DFT (r2SCAN) run on CaPdSi [P2₁/c] finished: single-axis rms displacement u_rms (Ca, 0 K) = 0.052 Å, single-axis rms displacement u_rms (Pd, 0 K) = 0.040 Å, single-axis rms displacement u_rms (Si, 0 K) = 0.053 Å
r2SCAN+rVV10 run on CrGeTe₃ (chromium germanium telluride) [R-3], absolute temperature 600 K finished: a-axis lattice thermal conductivity of a single 100 nm grain = 3.6 W/m-K, lattice thermal conductivity along the b axis within a single 100 nm grain = 3.6 W/m-K, κ_L ∥ c (within one 100 nm grain) = 0.47 W/m-K